Crystal; Symmetry; Theory; Volume [Å³ per atom]
Sc3In2GaN6 (scandium indium gallium nitride); C2/m; DFT-r2SCAN; 11.5